First-principles data

reaction Rh(CH2CHCHCH2)(Cp)* → Rh(CH2CHCCH2)(Cp)* + H* on Rh(211) precovered with 7.9 NH per nm², slab cell with a surface area of 1.78 nm² by rev-vdW-DF2 (remark: this method missed its lab check on clean surfaces' barriers; it binds differently on the clean surface) -> TS energy shift, covered minus clean surface, gas-referenced 2.64 eV